(010) TiIrGe surface in Pnma, 3.9 Å slab | DFT (PBEsol) | work function: 4.54 eV
Ti3Cu2AgS8 in R-3m | HSE06 hybrid DFT | formation energy: -0.98 eV per atom
1T-SiTe2 in P-3m1, Na substituting for Si, 1 in 9 | OFR2 | near-Fermi-level density of states (DOS, window half-width ≈ 0.4 eV): 0.479 states/eV per atom
WNi₉Sn₂ in P4/mmm, Cd at the Sn position (Cd(Sn)), substitution level 1/8 | DFT-LDA (remark: doubtful: it includes the strain energy of another functional's geometry) | energy of substitution: 0.40 eV
MgZrRh in Pnma, (001) surface, 12.2 Å film | DFT (PBEsol) | surface energy γ: 2.01 J/m2
Zr₂Ta₃C₅ in C2/m, N at the C position (N(C)) (site 3 of 3), substitution level 1/15 | r2SCAN-L | near-Fermi-level density of states (DOS, window half-width ≈ 0.4 eV): 0.251 states/eV per atom
Cd₄Hg₃Se₃Te₄ in Cm, neutral Te vacancy defect (v(Te)) (site 3 of 4), 42-atom simulation cell | sX-LDA | calculated largest gap near EF: 0.471 eV | calculated E_LUMO − E_HOMO: 0.471 eV
U3Si in I4/mcm, (101) surface, 7.3 Å film | DFT (PBEsol) | surface energy γ: 2.01 J/m2
(101) Ir₂Co surface in I4/mmm, 10.3 Å slab | HSE06 hybrid DFT | work function: 4.67 eV
(001) zinc diarsenide surface in P4₃2₁2, 9.7 Å slab | PET-OMAD-S (machine-learned potential) | surface energy γ: 0.41 J/m2
MgCd4S5 in I-4m2, (100) surface, 8.2 Å film | HSE06 hybrid DFT | calculated E_gap: 2.85 eV
HfZrSSe₃ in Cm, ultrathin sheet, 2-layer stack | HISS | calculated direct band gap: 1.620 eV
MgZn₂Te₃ in P2₁, Al at the Zn position (Al(Zn)) (site 1 of 2), substitution level 1/8 | SevenNet-l3i5 (machine-learned potential) | energy of substitution: 0.08 eV
Hf₃ZrS₅Se₃ in P3m1, neutral S-on-Se antisite (S(Se)) (site 3 of 3), 36-atom simulation cell | B3LYP | calculated largest gap near EF: 1.429 eV | calculated E_LUMO − E_HOMO: 1.429 eV
MgAl₄O₇ in C2/c, neutral Mg vacancy defect (v(Mg)), 48-atom simulation cell | r2SCAN+D3(BJ)-ATM | total spin moment ms of the cell: 2 μB | maximum atom-resolved spin moment: 0.646 μB
(101̄0) TaMoAs₂ surface in P3̄m1, 5.7 Å slab | MS-PBEl | near-Fermi-level density of states (DOS, window half-width ≈ 0.2 eV): 0.786 states/eV per atom